First-principles data

| crystal | case | method | remark | result |
|---|---|---|---|---|
| adsorbed TiF4 on unpassivated Ge(100) with a p(2×2) buckled-dimer reconstruction | coverage 0.78 per nm², intact | r²SCAN+rVV10 | - | q_ads (Bader, net) -0.41 e; vacuum level shift upon adsorption 0.19 eV |
| otherwise hydrogen-covered 4H-SiC(11-20) | reaction SiH2Cl2(g) → SiHCl2* + H* (dissociative adsorption; SiHCl2 goes to the C atom and H to the Si atom) at two bonded surface atoms (bare Si and bare C), 1.07 nm² cell | ωB97M-V//r²SCAN+rVV10 | r2SCAN+rVV10 missed its lab check on barriers | activation energy from the adsorbed state 0.13 eV; transition-state energy relative to the separated reactants -0.40 eV; reverse activation barrier Ea(rev) 2.24 eV; overall activation energy, largest rise from any state to a later one 0.13 eV |
| O₂Si≡Si• centre near the SiO2/Si(111) interface | 1.4 Å into the amorphous SiO2 from interface 1, total charge 0, reaction: Si• + NH3 → Si-NH2 + H | HSE06 | one path at one site in one model; the released atom ends up bonded, not free; an end point may not be fully relaxed; the path dips below its end; not checked against measurements | ΔE_rxn -0.85 eV |
| beta-silicon nitride | substitutional Sb on the Si site, charge +1, no free-carrier scattering, 1e20 defects/cm³, averaged over directions | PBEsol (partly with r²SCAN force constants) + T-matrix and Boltzmann transport | the same calculation in r2SCAN missed its lab check on dopants that give free carriers; the defect's scattering is probably a little low; may not be converged in the phonon mesh; this method makes the pure crystal's conductivity far too high | κph at room temperature for a 20 nm phonon-boundary scattering length 16.2 W/(m·K); κph at room temperature for a 100 nm phonon-boundary scattering length 27.9 W/(m·K); κph at room temperature for a 1000 nm phonon-boundary scattering length 41.2 W/(m·K) |
| one added water molecule (whole or as two hydroxyls) in amorphous In-Ga-Zn oxide (In:Ga:Zn = 3:2:1) | at a site beside a void where it rests at charge 0 as two hydroxyls, with O bonded to Ga at 1.96 Å, In at 2.11 Å, and O bonded to Ga at 2.01 Å, Zn at 2.15 Å, In at 2.28 Å, Fermi level at the conduction band minimum, against water vapour | DD-PBE0 | a learned potential made the glass; not checked against measurements, and a related check on crystals missed; without dispersion; one site in one model | charged-state formation energy (q = 0) -1.24 eV |
| Ca_Al at the 180° (21-30) domain wall in wurtzite AlN | an IDB* with a kink every 2½ cells, whose step moves those kinks, charge -1, one defect per 82 Å² of wall | PBEsol on r²SCAN+rVV10 geometries | not checked against measurements | barrier to domain-wall motion in the defect-free reference, same wall area 0.940 eV |
| single Ir adatom at a step running parallel to the close-packed rows of Ir(100) | - | PBEsol | - | E(step foot) − E(terrace) -0.482 eV |
| gas-phase dissociative ionization e⁻ + AsH2(NMe2) → AsH(NMe2) + H⁺ + 2 e⁻ | - | PBE0-D3(BJ)//ωB97X-D3(BJ) | not checked against measurements | reaction threshold energy from thermochemistry at 0 K 16.37 eV |